1. TaCo5Zn4 [P4/mmm]: vdW-DF-cx DOS near EF (about ±0.2 eV) 1.064 states/eV per atom, spin polarisation of the electronic states near the Fermi level -48.99 %, maximum spin magnetic moment on a single atom 1.058 Bohr magnetons
2. CaLaAuGa [F-43m]: GGA-PBEsol DOS near EF (about ±0.2 eV) 0.635 states/eV per atom, mean magnitude of the group velocity on the Fermi surface 4.813 10⁵ m/s, VRH shear modulus G 24.35 GPa, isotropic Young's modulus in the Voigt–Reuss–Hill (VRH) scheme 64.40 GPa, elastic tensor component C11 81.03 GPa, elastic tensor component C12 50.17 GPa